Calculated properties

| Formula | Space group | System | Functional | Remark | Result |
|---|---|---|---|---|---|
| orthorhombic TiSi2 | No. 63 | Ti_Si antisite paired with an Si interstitial, most stable of the geometries considered | r²SCAN + dilute-defect thermodynamics with r²SCAN vibrations | not checked against measurements | base-10 logarithm of the equilibrium number of defects per lattice site at 400 °C in the stoichiometric compound -39.3; lg cd at thermal equilibrium, 400 °C, +0.2 at.% Si off stoichiometry, cd per lattice site -43.6; lg cd at thermal equilibrium, 400 °C, +0.2 at.% Ti off stoichiometry, cd per lattice site -30.9 |
| OH-terminated amorphous HfO2 (6.7 OH nm⁻²) | - | C atom (bonded to 3 H and N; one of 4 alike) of intact adsorbed SiMe2(NMe2)2, adsorption density 0.84 nm⁻² | HSE06 ΔSCF on r²SCAN+rVV10 geometries | its lab check passed, but had no case like this; one small patch, and a learned potential made the glass | C 1s core-level binding energy (CLBE, from the surface's pre-adsorption vacuum level, aligned to one measured peak) 289.97 eV |
| the gas-phase dissociation RhCp(CO)(SMe2)⁻ → Rh(CO)(SMe2)⁻ + Cp | - | - | ωB97M-V//ωB97X-D3(BJ) | not checked against measurements | fragmentation energy at 0 K 2.63 eV |
| hydroxylated α-quartz SiO2(0001) (9.7 geminal silanols/nm²) | - | ordered monolayer of the silanetriol C11H26O4Si (O-H* + R-Si(OH)3 → O-Si(OH)2R* + H2O, R = 11-hydroxyundecyl) | rev-vdW-DF2 | this kind of calculation missed its lab check; the silanes aren't cross-linked; at one density or more, includes a rearrangement of the surface | energetically most favourable coverage on a per-molecule basis, of 3.25 and 4.87 4.87 molecules/nm² |
| Gd-doped wurtzite Al0.83Sc0.17N with Gd on 16.7% of cation sites | - | cell and ions relaxed to zero stress, one Al32Sc8Gd8N48 SQS cell, single ferroelectric domain | LDA | not checked against measurements | piezoelectric modulus e33 2.30 C/m2; piezoelectric modulus e31 -0.74 C/m2; piezoelectric modulus e15 -0.38 C/m2; effective piezoelectric stress coefficient e31,f of a clamped film -2.10 C/m2 |
| amorphous gallium zinc oxide with an atomic Ga:Zn ratio of 1:1 | - | Zn atom (bonded to 4 O and 1 H; to 4 O without the defect; 1.91 Å from the defect) at an O vacancy holding one H (charge -1; as H on metal; the missing O was bonded to 2 Ga and 1 Zn; nearest metals Ga at 1.9 Å, Zn at 1.9 Å, Ga at 2.4 Å, Zn at 3.2 Å and Ga at 3.3 Å) | r2SCAN | not checked against measurements; a learned potential made the glass; metals trap two of the electrons, and in HSE06 such forms are almost never as stable as charge +1; without the cell's charged background, about 0.2 eV higher per unit of positive charge; with the core hole its sign may differ | initial-state Zn 1s core-level shift (CLS) from the mean Zn binding energy in the defect-free film 0.31 eV; initial-state zinc 1s core-electron binding energy minus that of the same atom without the defect 0.23 eV |
| amorphous Al2O3 with a surface fluorine density of 7.2 nm⁻² | - | surface Al atom (bonded to F and 4 O, and to F of the adsorbate; 3.3 Å below the adsorbate-free surface's top heavy atom) beside intact adsorbed BF3, adsorption density 0.90 nm⁻² | HSE06 ΔSCF on r²SCAN+rVV10 geometries | its lab check passed, but had no case like this; one small patch, and a learned potential made the glass; the surface is metastable, as it has a lower form; a bond of the surface opens | Al 2p3/2 BE shift from the substrate signal 0.36 eV |
| gaseous CCl2BrI | - | name: bromodichloroiodomethane | ωB97M-V//ωB97X-D3(BJ) | - | I 5p character of the orbital vacated on vertical ionization 82 %; Br 4p character of the orbital vacated on vertical ionization 15 %; RMS radius of the orbital vacated by vertical ionization 1.9 Å |
| clean Ru(0001) surface | - | reaction [C5HF6O2]* + RuO4 → [C5HF6O2]O2RuO2* at a full inhibitor layer of hexafluoroacetylacetone (enol) (bound by Hhfac → C5HO2F6* + ½ H2; 2.5 per nm²), A = 1.57 nm² per cell | r²SCAN+rVV10 | - | shorter of the two C-O distances involved in the reaction at the transition state 1.47 Å; max of the two reacting C-O distances at the TS 2.40 Å |
| GaN | No. 186 | periodically ordered alloy containing 1 Be_Ga per 8 Ga lattice sites, wurtzite, charge-neutral Ga7BeN8 supercell, space group P3m1, uniaxial tension along [0001], other stress components relaxed | r2SCAN | - | σ_true at 9.7% tensile strain 25.5 GPa; σ_true at 10% tensile strain 23.1 GPa; σ_true at 12.5% tensile strain 26.3 GPa |
| one Zr atom on free-standing graphene with a divacancy whose 4 rim atoms are replaced by N and O in turn | - | - | r²SCAN+rVV10 | this method missed its lab check | adsorption energy at the most stable site, relative to the isolated atom (positive = bound) 7.47 eV; ETS − E_free atom for penetration through the sheet -4.49 eV; relative energy of the deepest site (zero: Zr atom in its bulk) -1.51 eV; E_f of the penetration transition state (μ_Zr = bulk Zr) 1.47 eV; energy at the most stable site relative to an adatom on the pristine sheet -5.61 eV; energy difference between the penetration transition state and an adatom on the pristine sheet, positive if the transition state is higher -2.63 eV |
| gaseous TiO⁻ | - | doublet, anion of: titanium monoxide | ωB97X-D3(BJ) | - | titanium–oxygen distance 1.632 Å |
| clean Cu(111) surface | - | reacted Si2H6 (split into 2 × SiH3 (on Cu)), adsorption density 1.14 nm⁻² | r²SCAN on r²SCAN+rVV10 geometries | other products may be lower | WF after adsorption 4.66 eV |
| amorphous In-Ga-Zn oxide (In:Ga:Zn = 10:1:1) | - | O atom (of a hydroxyl; neighbours In at 2.07 Å (which has 6 O), In at 2.26 Å (6 O); H at 0.984 Å; 0.98 Å from the defect) at interstitial H (charge +1; as a hydroxyl; nearest metals Ga at 2.4 Å, In at 2.6 Å, In at 2.9 Å, In at 3.1 Å and In at 3.3 Å), 1 eV broadening, energy scale calibrated to ZnO's measured peak | LAK with a full core hole on r²SCAN geometries | such values missed their lab check; a learned potential made the glass; includes a lasting rearrangement of the glass | O K-edge absorption onset at a cross section of 0.25 Mb 532.86 eV; intensity-weighted mean energy of the O K-edge absorption (528–548 eV) 539.35 eV; O K-edge NEXAFS peak position (1st of 2) 535.8 eV; O K-edge absorption peak energy (2nd of 2 peaks) 539.8 eV |
| CH4 adsorbed on Si(100)-(2×1), with one Cl on each dimer atom | - | coverage 0.85 per nm², intact | HSE06-D3//r²SCAN+rVV10 | not checked against measurements | adsorption energy (negative if bound) -0.12 eV |
| gas-phase reaction [Be(NEt2)2]2 → 2 Be(NEt2)2 | - | - | a collision-limit estimate on ωB97M-V//PBE0-D3(BJ) | not checked against measurements | upper-bound log10 k(p→∞) at 200 °C, with k in s⁻¹ -0.1; upper-bound log10 k(p→∞) at 300 °C, with k in s⁻¹ 3.8; upper-bound log10 k(p→∞) at 400 °C, with k in s⁻¹ 6.5 |